Computed values

a freestanding (101)-oriented Hf0.5Zr0.5O2 thin film 8 cation layers thick, cut from the ferroelectric orthorhombic Pca2_1 phase (polarization along c, alternating Hf and Zr planes, 1 F⁻ adsorbed on the positive surface and as many H⁺ on the negative surface per 37 Å² cell) was studied in PBEsol on r²SCAN+rVV10 geometries (remark: not checked against measurements; sensitive to the arrangement of H), where its electron potential energy in vacuum outside the positive polar surface minus that outside the negative one equals 0.79 eV.

Within r²SCAN on r²SCAN+rVV10 geometries, a freestanding (111)-oriented ZrO2 thin film 4 cation layers thick, cut from the ferroelectric orthorhombic Pca2_1 phase (c-axis polarization, per 46 Å² cell: 1 extra OH⁻ on the positive side, 1 extra H⁺ on the negative side) (remark: not checked against measurements; sensitive to the arrangement of H) is found to have an electron potential energy in vacuum outside the positive polar surface minus that outside the negative one of 0.34 eV.

Within r²SCAN on r²SCAN+rVV10 geometries, a freestanding (101)-oriented HfO2 thin film 6 cation layers thick, cut from the ferroelectric orthorhombic Pca2_1 phase (c-axis polarization, per 36 Å² cell: 1 extra OH⁻ on the positive side, 1 extra H⁺ on the negative side) (remark: not checked against measurements; sensitive to the arrangement of H) is found to have an electron potential energy in vacuum outside the positive polar surface minus that outside the negative one of 0.12 eV.